Simulation summary

With PET-OMat-S (machine-learned potential), we obtain for monoclinic niobium titanium carbide (NbTi₅C₆) (C2/m, #12) a frequency of the lowest Γ-point optical mode (negative values denote imaginary frequencies) of 213.7 cm^-1.

Calculations on Cs2GeSeTe (P21/m) with SevenNet-0 (machine-learned potential) yield a frequency of the lowest Γ-point optical mode (negative values denote imaginary frequencies) of 19.52 cm^-1.

With PET-MAD-S 1.6 (machine-learned potential), we obtain for tetragonal Rh-Pt-Al compound Rh₃PtAl₄ (P4/mmm, #123) (remark: doubtful: it relaxed to a cell whose proportions differ from the given one's by over 8%) a frequency of the lowest Γ-point optical mode (negative values denote imaginary frequencies) of 75.17 cm^-1.

Calculations on monoclinic Sc₆SbSe₅ (C2/m, #12) with GGA-PBEsol yield a frequency of the lowest Γ-point optical mode (negative values denote imaginary frequencies) of 73.22 cm^-1.

Calculations on Hf2PdCu (P4/mmm) with PET-MAD-S 1.6 (machine-learned potential) yield a frequency of the lowest Γ-point optical mode (negative values denote imaginary frequencies) of 72.42 cm^-1.

Calculations on tetragonal Sc-Hf-Co compound ScHfCo₂ (P4/mmm, #123) with GGA-PBEsol yield a frequency of the lowest Γ-point optical mode (negative values denote imaginary frequencies) of 109.4 cm^-1.

With PET-OMat-S (machine-learned potential), we obtain for cubic V-Ir-Cu-Ga compound VIrCuGa (F-43m, #216) a frequency of the lowest Γ-point optical mode (negative values denote imaginary frequencies) of 106.8 cm^-1.

With SevenNet-l3i5 (machine-learned potential), we obtain for MnFe6Al5 (Cmmm) a frequency of the lowest Γ-point optical mode (negative values denote imaginary frequencies) of 87.12 cm^-1.